CaNbVO6 [P-31c], electron transport / HSE06 + spin-orbit coupling (remark: The electrons are so heavy that they may hop rather than move in bands, which the calculation assumes) / S (300 K, doping 1e+18 cm⁻³): -784 μV/K / S (300 K, doping 1e+19 cm⁻³): -585 μV/K / S (300 K, doping 1e+20 cm⁻³): -388 μV/K / S (300 K, doping 1e+21 cm⁻³): -201 μV/K
Sr2TeS [R-3m], electrons / HSE06 + spin-orbit coupling / S (300 K, doping 1e+18 cm⁻³): -486 μV/K / S (300 K, doping 1e+19 cm⁻³): -291 μV/K / S (300 K, doping 1e+20 cm⁻³): -118 μV/K / S (300 K, doping 1e+21 cm⁻³): -29 μV/K
ScAlSe3 [Ama2], electron transport / r2SCAN + spin-orbit coupling / S (300 K, doping 1e+18 cm⁻³): -592 μV/K / S (300 K, doping 1e+19 cm⁻³): -394 μV/K / S (300 K, doping 1e+20 cm⁻³): -201 μV/K / S (300 K, doping 1e+21 cm⁻³): -78 μV/K
Sr2MgBiSb [Cmc21], electrons / HSE06 + spin-orbit coupling / S (300 K, doping 1e+18 cm⁻³): -376 μV/K / S (300 K, doping 1e+19 cm⁻³): -187 μV/K / S (300 K, doping 1e+20 cm⁻³): -56 μV/K
Ba4OCl6 [P63mc], electron transport / HSE06 + spin-orbit coupling / S (300 K, doping 1e+18 cm⁻³): -392 μV/K / S (300 K, doping 1e+19 cm⁻³): -202 μV/K / S (300 K, doping 1e+20 cm⁻³): -62 μV/K / S (300 K, doping 1e+21 cm⁻³): -56 μV/K
ZnNi(CN)4 [P42/mcm], electron transport / HSE06 + spin-orbit coupling / S (300 K, doping 1e+18 cm⁻³): -683 μV/K / S (300 K, doping 1e+19 cm⁻³): -485 μV/K / S (300 K, doping 1e+20 cm⁻³): -288 μV/K / S (300 K, doping 1e+21 cm⁻³): -101 μV/K
CaMg5Se6 [C2/m], electrons / r2SCAN + spin-orbit coupling / S (300 K, doping 1e+18 cm⁻³): -435 μV/K / S (300 K, doping 1e+19 cm⁻³): -244 μV/K / S (300 K, doping 1e+20 cm⁻³): -97 μV/K / S (300 K, doping 1e+21 cm⁻³): -27 μV/K
MgIn2Se2S2 [R-3m], electron transport / HSE06 + spin-orbit coupling / S (300 K, doping 1e+18 cm⁻³): -270 μV/K / S (300 K, doping 1e+19 cm⁻³): -105 μV/K / S (300 K, doping 1e+20 cm⁻³): -28 μV/K
Ga3PTe3 [Cm], p-type carriers / r2SCAN + spin-orbit coupling (remark: The undoped crystal's own electrons and holes change the coefficient by 10 μV/K or more up to 10¹⁹ per cm³ at 300 K, up to 10²⁰ at 600 K and up to 10²⁰ at 900 K, and the second set's often at heavier doping and lower temperature too. Those values, of which some even have their sign reversed, hang on the gap, and on giving electrons and holes the same relaxation time. r2SCAN usually makes a gap too narrow. HSE06 gives these bands a gap of 0.38 eV) / S (300 K, doping 1e+18 cm⁻³): -10 μV/K / S (300 K, doping 1e+19 cm⁻³): 203 μV/K / S (300 K, doping 1e+20 cm⁻³): 119 μV/K / S (300 K, doping 1e+21 cm⁻³): 25 μV/K
rocksalt PbS, p-type carriers / r2SCAN + spin-orbit coupling (remark: The undoped crystal's own electrons and holes change the coefficient by 10 μV/K or more up to 10¹⁸ per cm³ at 300 K, up to 10¹⁹ at 600 K and up to 10¹⁹ at 900 K, and the second set's often at heavier doping and lower temperature too. Those values hang on the gap, and on giving electrons and holes the same relaxation time. r2SCAN usually makes a gap too narrow. HSE06 gives these bands a gap of 0.29 eV) / S (300 K, doping 1e+18 cm⁻³): 266 μV/K / S (300 K, doping 1e+19 cm⁻³): 131 μV/K / S (300 K, doping 1e+20 cm⁻³): 55 μV/K
LaAgSeS [R-3m], p-type carriers / HSE06 + spin-orbit coupling / S (300 K, doping 1e+18 cm⁻³): 661 μV/K / S (300 K, doping 1e+19 cm⁻³): 462 μV/K / S (300 K, doping 1e+20 cm⁻³): 265 μV/K / S (300 K, doping 1e+21 cm⁻³): 78 μV/K
Ba2Zn2P2O [C2/m], p-type carriers / r2SCAN + spin-orbit coupling (remark: The undoped crystal's own electrons and holes change the coefficient by 10 μV/K or more up to 10¹⁸ per cm³ at 900 K, and the second set's often at heavier doping and lower temperature too. Those values hang on the gap, and on giving electrons and holes the same relaxation time. r2SCAN usually makes a gap too narrow. HSE06 gives these bands a gap of 1.61 eV) / S (300 K, doping 1e+18 cm⁻³): 518 μV/K / S (300 K, doping 1e+19 cm⁻³): 330 μV/K / S (300 K, doping 1e+20 cm⁻³): 198 μV/K / S (300 K, doping 1e+21 cm⁻³): 77 μV/K